Calculated properties

crystal & system & functional & remark & result \\
\hline
Ni solute at the (21$\bar{3}$1) twin boundary in hexagonal close-packed Ru & 0.93 nm² per solute atom & GGA-PBEsol & only its sign in r2SCAN was checked against measurements & Rice-Wang change in the work of separation per solute atom (negative if embrittling) (solute at its most stable site on either fracture surface) -0.34 eV \\
Cu substituting for Ru at the coincidence interface of RuAl(110) with Ti(0001) & one solute atom per 1.26 nm², matched at 10:18 surface cells, rotated by 5.3°, Ti strained by -2.2% and -4.2% & GGA-PBEsol & the same calculation in r2SCAN missed its lab check; an idealized interface, with no sites tried inside the Ti; the conductor would break within itself first & Rice-Wang change in the work of separation per solute atom (negative if embrittling) (solute on the RuAl fracture surface) -0.68 eV \\
C at the Mo(110)/bilayer graphene coincidence interface & 1 solute per 1.12 nm², 16:22 surface-cell coincidence, twist 6.2°, graphene strain -0.1% and -2.6% & r2SCAN+rVV10 & the same calculation in r2SCAN missed its lab check; an idealized interface, with no sites tried inside the graphene; may not be fully relaxed & Rice-Wang change in the work of separation per solute atom (negative if embrittling) (solute on the Mo fracture surface) 0.11 eV; change in the work of separation per area (solute on the Mo fracture surface) 0.02 J/m² \\
manganese substituting for scandium at the coincidence interface of Al$_{3}$Sc(111) with Si-terminated zinc-blende (3C) SiC(111) & Γ = 1/1.16 atoms/nm², 4:13 interface supercell, twisted by 13.9°, SiC lattice strained 4.1% and 4.1% & GGA-PBEsol & the same calculation in r2SCAN missed its lab check; an idealized interface, with no sites tried inside the SiC; the conductor would break within itself first; includes a transfer of charge that parted faces wouldn't have & Rice-Wang change in the work of separation per solute atom (negative if embrittling) (solute on the SiC fracture surface) 2.37 eV \\
Si-terminated CoSi$_{2}$(111)/N-terminated TaN(0001) (WC type) coincidence interface with Ta on the Co site & Γ = 1/0.86 atoms/nm², 7:12 interface supercell, twisted by 10.9°, TaN lattice strained -2.2% and -2.2% & GGA-PBEsol & the same calculation in r2SCAN missed its lab check; an idealized interface, with no sites tried inside the TaN; may depend strongly on the coverage; a lower structure may exist; the clean interface may be only metastable; the conductor would break within itself first; the fracture surfaces are metastable & Rice-Wang change in the work of separation per solute atom (negative if embrittling) (solute on the TaN fracture surface) -0.21 eV \\
phosphorus at the Σ9 (114)[1$\bar{1}$0] symmetric tilt grain boundary in fcc copper & 1.08 nm² per solute atom & r²SCAN & only its sign was checked against measurements; the fracture surfaces are metastable & Rice-Wang change in the work of separation per solute atom (negative if embrittling) (solute at its most stable site on either fracture surface) -0.88 eV; change in the work of separation per area (solute at its most stable site on either fracture surface) -0.13 J/m² \\
C solute atom at the [001] symmetric tilt Σ5 (210) grain boundary in face-centred cubic Au & 0.76 nm² per solute atom & r²SCAN & only its sign was checked against measurements & Rice-Wang change in the work of separation per solute atom (negative if embrittling) (solute at its most stable site on either fracture surface) -0.40 eV; change in the work of separation per area (solute at its most stable site on either fracture surface) -0.08 J/m² \\
substitutional Co on Ni sites at the NiAl(110)/O-terminated α-quartz SiO$_{2}$(0001) coincidence interface & Γ = 1/1.74 atoms/nm², 15:8 interface supercell, twisted by 30°, SiO$_{2}$ lattice strained 2.9% and 0.8% & RPBE & the same calculation in r2SCAN missed its lab check; an idealized interface, with no sites tried inside the SiO2; the partner has distorted; the conductor would break within itself first; the fracture surfaces are metastable; the bare oxygen-rich face may have a lower form & Rice-Wang change in the work of separation per solute atom (negative if embrittling) (solute on the NiAl fracture surface) -0.07 eV \\
Zn_Ni substitutional defect at the (011) twin boundary in MnP-type NiSi & 0.66 nm² per solute atom & RPBE & not checked against measurements & Rice-Wang change in the work of separation per solute atom (negative if embrittling) (solute at its most stable site on either fracture surface) -0.69 eV \\
Sc at the Mo(110)/TiN(001) coincidence interface & Γ = 1/0.84 atoms/nm², 12:10 interface supercell, twisted by 26.2°, TiN lattice strained -1.9% and -4.1% & RPBE & the same calculation in r2SCAN missed its lab check; an idealized interface, with no sites tried inside the TiN; the fracture surfaces are metastable & Rice-Wang change in the work of separation per solute atom (negative if embrittling) (solute on the Mo fracture surface) -0.59 eV \\
Cr at the Σ5 (310)[001] symmetric tilt grain boundary in fcc Ir & one solute atom per 0.94 nm² & r²SCAN & only its sign was checked against measurements & Rice-Wang change in the work of separation per solute atom (negative if embrittling) (solute at its most stable site on either fracture surface) -0.15 eV; change in the work of separation per area (solute at its most stable site on either fracture surface) -0.03 J/m² \\
interstitial O at the (114)[1$\bar{1}$0] symmetric tilt grain boundary in C11b MoSi$_{2}$ & 0.81 nm² per solute atom & GGA-PBEsol & not checked against measurements; the fracture surfaces are metastable & Rice-Wang change in the work of separation per solute atom (negative if embrittling) (solute left where the cleavage finds it) -1.68 eV \\